Simulation summary

optPBE-vdW gives cubic Y$_{3}$Al (111) [Pm$\bar{3}$m] (10.9 Å thick film) (remark: doubtful: it includes the strain energy of another functional's geometry) an E$_{surf}$ of 1.1 J/m^2.